Computed values

Formula, Space group, Method, Result
Ca4AsTe2Cl, I4/mmm, DFT (PBEsol), formation energy per atom -1.64 eV per atom
La-Mg-Pd-Zn compound LaMgPd2Zn, #119, PET-MAD-S 1.6 (machine-learned potential), isotropic shear modulus μ (Hill approximation) 18.74 GPa; modulus of elasticity (Hill average) 52.23 GPa; elastic constant C11 97.57 GPa; elastic constant C12 67.91 GPa; elastic constant C13 76.46 GPa; elastic constant C33 101.4 GPa
Y-Rh-Sn compound YRh2Sn, #139, DFT (PBEsol), lowest optical phonon frequency at Γ (imaginary shown as negative) 125.1 cm⁻¹
CuAu-ordered AlGaN2, -, DFT (PBEsol), computed electronic band gap 2.77 eV